Computed values

CsCl-type AlRh, +2% biaxial strain parallel to (111), zero out-of-plane strain by GGA-PBEsol → density of states within about 0.2 eV of the Fermi level 0.332 states/eV per atom, mean Fermi velocity 5.013 10⁵ m/s, energy relative to the unstrained cell 15.49 meV/atom, mean in-plane stress, positive in tension 8.975 GPa
tetragonal In<sub>2</sub>Mn [P4/mmm] by v2-sregTM → density of states within about 0.2 eV of the Fermi level 0.616 states/eV per atom, mean Fermi velocity 5.222 10⁵ m/s, spin polarisation near the Fermi level -14.80 %, largest spin moment on one atom 3.247 μB
trigonal Mo<sub>2</sub>WTa<sub>2</sub>C<sub>5</sub> [P3m1] by r²SCAN → density of states within about 0.2 eV of the Fermi level 0.410 states/eV per atom
trigonal Al<sub>3</sub>GaN<sub>3</sub>P [P3m1] by rVV10 → density of states within about 0.2 eV of the Fermi level 0.162 states/eV per atom
hexagonal SnGe [P6<sub>3</sub>mc], uniaxial [0001] strain of -0.5% by r²SCAN → density of states within about 0.2 eV of the Fermi level 0.022 states/eV per atom, energy relative to the unstrained cell 0.336 meV/atom, uniaxial stress, positive in tension -0.616 GPa
triclinic InSeH [P-1] by rVV10 → density of states within about 0.2 eV of the Fermi level 0.236 states/eV per atom
B2 TlLi by GGA-PBEsol → density of states within about 0.2 eV of the Fermi level 0.334 states/eV per atom, mean Fermi velocity 13.20 10⁵ m/s, shear modulus (Hill average) 18.75 GPa, Young's modulus (Hill average) 47.21 GPa, elastic constant C11 46.83 GPa, elastic constant C12 25.57 GPa
MgYAu2Cd2 [P-3m1], +0.5% biaxial strain in the (0001) plane by GGA-PBEsol → density of states within about 0.2 eV of the Fermi level 0.492 states/eV per atom, energy relative to the unstrained cell 0.717 meV/atom, mean in-plane stress, positive in tension 1.032 GPa
hexagonal Sn<sub>2</sub>CGe [P6<sub>3</sub>mc], -3.6% biaxial strain parallel to (10-10), zero out-of-plane strain by r²SCAN+SOC → density of states within about 0.2 eV of the Fermi level 0.140 states/eV per atom, energy relative to the unstrained cell 37.34 meV/atom, mean in-plane stress, positive in tension -8.252 GPa
AgFeSe2 [I-42d], on the lattice of AgFeS2 by LDA → density of states within about 0.2 eV of the Fermi level 0.295 states/eV per atom, largest spin moment on one atom 2.958 μB
MoCrN [P4/nmm], on the lattice of NbCrN by GGA-PBEsol → density of states within about 0.2 eV of the Fermi level 0.572 states/eV per atom
hexagonal RuTaC [P-62m] by LDA → density of states within about 0.2 eV of the Fermi level 0.524 states/eV per atom
orthorhombic GaNiV<sub>4</sub> [Cmmm] by r²SCAN → density of states within about 0.2 eV of the Fermi level 1.458 states/eV per atom, Drude plasma energy (mean over directions) 3.292 eV, resistivity times mean free path, ρλ (mean over directions) 9.257 10⁻¹⁶ Ω m²
tetragonal Au<sub>3</sub>HgY<sub>2</sub>Mg<sub>2</sub> [I4mm] by HSE → density of states within about 0.2 eV of the Fermi level 0.380 states/eV per atom, shear modulus (Hill average) 34.01 GPa, Young's modulus (Hill average) 88.07 GPa, elastic constant C11 122.1 GPa, elastic constant C12 27.27 GPa, elastic constant C13 58.81 GPa
trigonal In<sub>3</sub>NPAs [P3m1], at 2 gigapascals by r²SCAN → density of states within about 0.2 eV of the Fermi level 0.096 states/eV per atom
tetragonal RhPtB<sub>2</sub> [I-4m2], at 4.5 gigapascals by GGA-PBEsol → density of states within about 0.2 eV of the Fermi level 0.482 states/eV per atom, mean Fermi velocity 4.741 10⁵ m/s
orthorhombic MnB<sub>4</sub> [Pnnm] by HSE → density of states within about 0.2 eV of the Fermi level 0.056 states/eV per atom, spin polarisation near the Fermi level -20.21 %, largest spin moment on one atom 0.791 μB
tetragonal Sn<sub>3</sub>Ag [P4/mmm] by PBEsol+D3(BJ) → density of states within about 0.2 eV of the Fermi level 0.452 states/eV per atom, mean Fermi velocity 10.17 10⁵ m/s
hexagonal W<sub>6</sub>GeSi<sub>2</sub> [P-62m] by r²SCAN → density of states within about 0.2 eV of the Fermi level 0.487 states/eV per atom
tetragonal Ga<sub>2</sub>SbSe [P4/mmm] by SCAN → density of states within about 0.2 eV of the Fermi level 0.324 states/eV per atom
tetragonal IrPdGeSi [P4mm] by HSE → density of states within about 0.2 eV of the Fermi level 0.294 states/eV per atom, mean Fermi velocity 6.839 10⁵ m/s
hexagonal Sn<sub>2</sub>InFe<sub>3</sub> [P6/mmm] by HSE12s (remark: not the ground state) → density of states within about 0.2 eV of the Fermi level 0.376 states/eV per atom, spin polarisation near the Fermi level -38.03 %, largest spin moment on one atom 3.173 μB
trigonal Al<sub>3</sub>CuAg<sub>2</sub> [P3m1] by GGA-PBEsol → density of states within about 0.2 eV of the Fermi level 0.285 states/eV per atom, shear modulus (Hill average) 45.43 GPa, Young's modulus (Hill average) 119.6 GPa, elastic constant C11 162.2 GPa, elastic constant C12 79.27 GPa, elastic constant C13 70.03 GPa
TbOF [P4/nmm] by HLE17 → density of states within about 0.2 eV of the Fermi level 1.708 states/eV per atom, spin polarisation near the Fermi level -100 %, largest spin moment on one atom 5.635 μB